Crystal, System, Functional, Remark, Result
C2H4 on Ru(0001) with every fcc hollow filled by H, "coverage 0.99 per nm², intact", r2SCAN+rVV10, -, net Bader charge on the adsorbate 0.01 e; work function change on adsorption -0.10 eV
gas-phase ion-pair formation e⁻ + BCl(NEt2) → BCl⁻ + NEt2⁺ (rearranged) + e⁻, -, CCSD(T)//ωB97X-D3(BJ), not checked against measurements, thermochemical threshold energy at 0 K 8.79 eV
the gas-phase dissociative ionization e⁻ + AsMe → As⁺ + CH3 + 2 e⁻, -, CCSD(T)//ωB97X-D3(BJ), not checked against measurements; an atom's spin-orbit lowering may be too small, thermochemical threshold energy at 0 K 12.05 eV
MoCl5 adsorbate on Mo(111), -, detailed balance with unit sticking on r2SCAN+rVV10//rev-vdW-DF2, "the same calculation in rev-vdW-DF2 missed its lab check on binding energies; some starts fell apart, so it may be short-lived", log10 of the desorption rate constant in s⁻¹ (200 °C) -61.0; log10 of the desorption rate constant in s⁻¹ (300 °C) -47.2; log10 of the desorption rate constant in s⁻¹ (400 °C) -37.5
two-atom system of uncharged F and Ca in free space, "lowest electronic state found, spin-unrestricted", scalar-relativistic r2SCAN, -, expectation value of S² (0.125 Å apart) 0.75; expectation value of S² (0.15 Å apart) 0.75; expectation value of S² (0.2 Å apart) 0.75; expectation value of S² (0.25 Å apart) 0.75; expectation value of S² (0.3 Å apart) 0.76; expectation value of S² (0.35 Å apart) 0.76
bare W(110) slab, "reaction Hf(NMe2)4 → C8H23HfN4* + H* (by C-H scission; Hf(NMe2)4 = tetrakis(dimethylamido)hafnium) at a full inhibitor layer of thiophene (bound by thiophene → C4H4S*; 2.7 per nm²), 1.48 nm² cell", r2SCAN+rVV10, -, Bader charge of the reacting C atom at the transition state 0.54 e; Bader charge of the reacting H atom at the transition state -0.28 e
gaseous Mg(thd), "name: (2,2,6,6-tetramethyl-3,5-heptanedionato)magnesium", binary-encounter-Bethe (BEB) theory on Hartree-Fock orbitals with an ωB97M-V threshold, not checked against measurements, "electron-impact ionization rate coefficient (Maxwellian electrons, kT = 2 eV) 2.3e-15 m³/s; electron-impact ionization rate coefficient (Maxwellian electrons, kT = 3 eV) 1e-14 m³/s; electron-impact ionization rate coefficient (Maxwellian electrons, kT = 5 eV) 4.8e-14 m³/s; electron-impact ionization rate coefficient (Maxwellian electrons, kT = 10 eV) 2.2e-13 m³/s"
single Au adatom at an A step (with a square microfacet) of Ni(111), -, transition-state theory on r2SCAN+rVV10 with RPBE's prefactor, this method missed its lab check on barriers, rate per path of hopping along the step's foot (25 °C) 3.6e+06 s⁻¹; rate per path of hopping along the step's foot (100 °C) 5e+07 s⁻¹; rate per path of hopping along the step's foot (250 °C) 1e+09 s⁻¹; rate per path of hopping along the step's foot (400 °C) 5.4e+09 s⁻¹
reduced-density amorphous InGaZnO4 (ρ = 5.53 g cm⁻³), "O atom (neighbours Ga at 1.81 Å (which has 4 O), Zn at 1.92 Å (4 O), In at 2.17 Å (4 O); 3.32 Å from the defect) at an O vacancy (charge 0; the missing O was bonded to 2 In and 1 Ga; nearest metals In at 1.5 Å, Ga at 1.7 Å, In at 2.5 Å, Zn at 3.2 Å and In at 3.5 Å)", LAK on r2SCAN geometries, such values missed their lab check; a learned potential made the glass, quadrupole coupling C_Q of ¹⁷O 3.84 MHz; field-gradient asymmetry η 0.85
molecule of O2 occupying an interstice in an amorphous oxide of Ga and Zn in the atomic ratio 1:5, "at a site beside a void where it rests at charge 0 as a triplet O2 molecule, with O bonded to Zn at 2.40 Å, and O bonded to no metal", r2SCAN, "a learned potential made the glass; not checked against measurements, and a related check on crystals missed; one site in one model", transition level below conduction band (0/-2) 0.62 eV; transition level below conduction band (0/-1) 0.78 eV; transition level below conduction band (-1/-2) 0.47 eV
amorphous SiO2 film surface with an areal OH density of 4.1/nm², "reaction O-[C3H9Si]* + HfCp2Cl2 → O-Hf(C5H5)2Cl* + [C3H9Si]Cl (HfCp2Cl2 = dichlorobis(cyclopentadienyl)hafnium) at a full inhibitor layer of (dimethylamino)trimethylsilane (bound by SiMe3(NMe2) + H* → SiC3H9* + C2H7N; 2.8 per nm²), less one molecule per cell,, 1.45 nm² cell", ωB97M-V//r2SCAN+rVV10, not checked against measurements; one patch of a glass that a learned potential made; the slab has a lower form, reaction energy (from the separated reactants to the adsorbed products) 0.67 eV; reaction energy (from the separated reactants to the separated products) -0.27 eV
"amorphous multicomponent oxide with In, Ga and Zn cations in a mole ratio of 1:1:2", "O atom (bonded to 3 In and 1 Zn; 3.18 Å from the defect) at interstitial H (charge +1; as a hydroxyl; nearest metals Ga at 2.4 Å, Zn at 2.6 Å, Zn at 2.8 Å, Ga at 2.8 Å and In at 3.0 Å)", HSE06 on r2SCAN geometries, such values missed their lab check; a learned potential made the glass, quadrupole coupling C_Q of ¹⁷O 2.88 MHz